Formula & Symmetry & System & Functional & Remark & ΔE$_{f}$ [eV] \\
\hline
Ca2AlGeAs & P-1 & neutral Al vacancy, 30-atom cell, from the pure elements & r²SCAN & - & 1.86 \\
Y$_{8}$SbAs$_{3}$Te$_{4}$ & No. 166 & neutral tellurium vacancy (site 1 of 2), 32-atom cell, chemical potentials of the pure elements & LDA & doubtful: it includes the strain energy of another functional's geometry & 4.16 \\
Ni$_{3}$CuAl$_{4}$ & No. 229 & neutral nickel vacancy, 32-atom cell, chemical potentials of the pure elements & r²SCAN & - & 1.30 \\
MgPb$_{3}$Sn$_{2}$Te$_{6}$ & No. 2 & neutral tellurium vacancy (next to 3 Pb and 3 Sn), 36-atom cell, chemical potentials of the pure elements & PET-OMat-S (machine-learned potential) & - & 1.89 \\
SrPdPO$_{5}$ & No. 15 & neutral oxygen vacancy (site 3 of 3), 32-atom cell, chemical potentials of the pure elements & r²SCAN & - & 3.66 \\
MgLa$_{14}$Bi & No. 123 & neutral bismuth-on-lanthanum antisite defect (site 4 of 5), 32-atom cell, chemical potentials of the pure elements & r²SCAN & - & -1.95 \\
La2RhPdGe4 & Pm & neutral La vacancy (next to 10 Ge, 4 Pd and 1 Rh), 32-atom cell, from the pure elements & PET-OMAD-S (machine-learned potential) & - & 4.03 \\
Cu$_{2}$CdSnS$_{3}$Se & No. 8 & neutral copper vacancy, 32-atom cell, chemical potentials of the pure elements & PBEsol+D3 & doubtful: it includes the strain energy of another functional's geometry & 0.78 \\
MnNiCu$_{2}$ & No. 123 & neutral copper vacancy, 32-atom cell, chemical potentials of the pure elements & PET-OMat-S (machine-learned potential) & - & 1.31 \\
LaNiSb$_{2}$ & No. 129 & neutral antimony-on-nickel antisite defect, 32-atom cell, chemical potentials of the pure elements & r²SCAN & - & 2.25 \\
CaMn$_{6}$As$_{4}$ & No. 187 & neutral manganese vacancy (11-fold site), 33-atom cell, chemical potentials of the pure elements & LDA & not the ground state; doubtful: it includes the strain energy of another functional's geometry & 0.99 \\
Ti$_{2}$Si$_{3}$C$_{5}$ & No. 44 & neutral silicon-on-titanium antisite defect, 50-atom cell, chemical potentials of the pure elements & PBEsol & doubtful: the cell isn't fully relaxed & -0.06 \\
Cd4HgSSe4 & Imm2 & neutral Cd vacancy (site 2 of 4), 30-atom cell, from the pure elements & LDA & doubtful: it includes the strain energy of another functional's geometry & 3.80 \\
Pt$_{3}$Ni$_{5}$GeSi$_{3}$ & No. 6 & neutral interstitial oxygen, 24-atom cell, chemical potentials of the pure elements & r²SCAN & - & 0.84 \\
Ga2Al2B3P7 & Cm & neutral Ga-on-Al antisite (site 1 of 2), 42-atom cell, from the pure elements & PET-OMat-S (machine-learned potential) & - & 0.36 \\
Mg$_{4}$RhPd$_{2}$Ag & No. 166 & neutral rhodium vacancy, 32-atom cell, chemical potentials of the pure elements & TM & - & 1.05 \\